First-principles data

formula & space group & functional & softest optical mode frequency at q = 0 (negative if unstable) [cm⁻¹] \\
\hline
Fe$_{2}$PdPt$_{3}$Ni$_{2}$ & Cmmm & SevenNet-0 (machine-learned potential) & 43.50 \\